| Crystal | Space group | System | Theory | Result |
|---|---|---|---|---|
| ordered Cd₀.₅Zn₀.₅Se | R3m | ε_biax = +3% in the (0001) plane | PW91 | energy relative to the unstrained cell 12.70 meV/atom; mean in-plane stress, positive in tension 2.499 GPa |
| Ta₃Al₅ | Pmmm | ε_biax = +1% in the (001) plane | PBEsol | calculated band gap 0.00 eV |